Computed values

* SbAsN6 (R3), +0.5% uniaxial strain along [11-20]: r2SCAN total energy per atom referenced to zero strain 0.066 meV/atom, uniaxial normal stress (compression negative) 0.392 GPa
* indium tantalum sulfide In3TaS4 (I-43m): LDA electron band mass 0.57 mₑ
* magnesium zinc telluride Mg3Zn2Te5 (I-4m2): LDA average high-frequency dielectric constant 6.940, mean long-wavelength refractive index 2.634, optical anisotropy Δn (n_e − n_o) -0.045
* tin silicide SnSi9 (I-4): PET-OMAD-S (machine-learned potential) (remark: without LO-TO splitting) highest optical phonon frequency at Γ 492 cm⁻¹
* Rb2SiH6 (Fm-3m): LDA average high-frequency dielectric constant 3.313, mean long-wavelength refractive index 1.820, optical anisotropy Δn (n_e − n_o) 0.000
* rubidium silver bromide RbAgBr2 (R-3m): evGW0@r²SCAN computed band gap E_g 4.48 eV
* intermetallic Y3CuAl3Sn2 (P-62m): HSE12s D(E) averaged from about 0.2 eV below to about 0.2 eV above E_F 0.375 states/eV per atom
* cesium potassium sulfide CsK3S2 (P-4m2): r2SCAN (remark: without LO-TO splitting) highest optical phonon frequency at Γ 185 cm⁻¹
* intermetallic Sc4AuCu3 (P4/mmm): HSE06 atomic volume 18.0 Å³/atom
* intermetallic Ba2SrY (Pmmm): PBEsol formation enthalpy 0.19 eV per atom
* intermetallic LaHfCu2 (P4/mmm), with the lattice vectors of LaHfRh2: HSE06 (remark: without LO-TO splitting) highest optical phonon frequency at Γ 160 cm⁻¹
* Cd5Mg2STe6 (R3m), under biaxial strain of +2.4% in the (0001) plane, other dimensions fixed: PBEsol (remark: without LO-TO splitting) highest optical phonon frequency at Γ 341 cm⁻¹
* magnesium zinc oxide Mg3ZnO4 (P4/nmm), -0.75% (001) biaxial strain: HSE06+BSE refractive index n at 589 nm with electron-hole interaction 1.905
* Sn2BO3Br (P321): mBEEF atomic volume 20.0 Å³/atom
* rock-salt SnTe (Fm-3m): LDA polycrystalline P-wave velocity 3.781 km/s, shear sound speed (polycrystalline) 2.232 km/s, elastic Debye temperature θ_D 236.0 K [observed: longitudinal speed of sound 3.23 km/s (298 K), transverse speed of sound 1750 m/s (ultrasonic pulse echo), Debye temperature 184 K (from elastic constants, ultrasonic pulse echo)]
* ZnMgSSe (P-4m2), +1% (001) biaxial strain: r2SCAN lattice strain Δd/d_0 of the (001) planes -1.279 %